Calculated properties

In3Tl5Se8 (P-42m) / r2SCAN+rVV10 / formation energy per atom -0.59 eV/atom
europium difluoride (Pnma) / r2SCAN / formation energy per atom -4.08 eV/atom [experiment: EuF2 (Fm-3m): formation enthalpy -1188 kJ/mol, or -4.104 eV/atom]
Rb3As (Fm-3m) / r2SCAN+rVV10 / formation energy per atom -0.40 eV/atom
NaRbO (P4/nmm) / r2SCAN / formation energy per atom -1.21 eV/atom
RhCs2Cl6 (I4/mmm) / r2SCAN+rVV10 / formation energy per atom -1.57 eV/atom
wurtzite cobalt monoxide / r2SCAN / formation energy per atom -1.11 eV/atom [experiment: CoO (cubic, Fm-3m): formation enthalpy -239.3 kJ/mol (298 K)]
Lu2Bi2O5Se (I-4m2) / HSE06+D3 / formation energy per atom -2.24 eV/atom
Li2NiP (P63/mmc) / r2SCAN / formation energy per atom -0.65 eV/atom
MoFe2Li2O5 (P21) / r2SCAN+U / formation energy per atom -1.86 eV/atom
ZnNi5P (P4/mmm) / r2SCAN / formation energy per atom -0.33 eV/atom
KNa2Zn3Sb3 (P-62m) / HSEsol / formation energy per atom -0.36 eV/atom
LiAl2 (Fd-3m) / r2SCAN / formation energy per atom -0.04 eV/atom
vanadium monoxide (Cm) / r2SCAN+U / formation energy per atom -2.07 eV/atom [experiment: VO (Fm-3m): formation enthalpy -431 kJ/mol (298 K)]
NaSbTeSe (Cc) / HSE06+D3 / formation energy per atom -0.61 eV/atom
Ir3B2 (P63/mmc), no spin / r2SCAN / formation energy per atom 0.01 eV/atom
BeHF (P-4) / r2SCAN+rVV10 / formation energy per atom -1.78 eV/atom
SrCaCu (Pnma) / PBE / formation energy per atom -0.04 eV/atom
InCuRh2 (P4/mmm), no spin / r2SCAN / formation energy per atom -0.19 eV/atom
Tl3VO4 (I-43m) / r2SCAN+rVV10 / formation energy per atom -1.61 eV/atom
FeGd2LaC (Pnma) / PBE / formation energy per atom 0.07 eV/atom
FeBrCl (P2/m) / r2SCAN+rVV10 / formation energy per atom -0.92 eV/atom
Al3ZnNi2Sc3 (P-62m) / r2SCAN / formation energy per atom -0.55 eV/atom
OsMn2Na3O6 (Fddd) / r2SCAN / formation energy per atom -1.71 eV/atom
Y3CaON3 (P4/mmm) / r2SCAN / formation energy per atom -2.25 eV/atom
Co2Cs2O5 (R32) / r2SCAN+U+rVV10 / formation energy per atom -1.19 eV/atom
PtK2 (P63/mmc) / r2SCAN+rVV10 / formation energy per atom 0.03 eV/atom
Rb2NbHO3 (I4mm) / r2SCAN / formation energy per atom -2.05 eV/atom
LiAlTe2 (Cc) / r2SCAN+rVV10 / formation energy per atom -0.82 eV/atom
V3NbO6 (P21) / r2SCAN+U / formation energy per atom -2.56 eV/atom
Sr3Ag2Zn4Ga6 (I4/mmm) / PBEsol / formation energy per atom -0.36 eV/atom
PtLi (Fd-3m) / PBE / formation energy per atom -0.41 eV/atom
Cr5KTe4Se4 (C2/m) / r2SCAN / formation energy per atom -0.76 eV/atom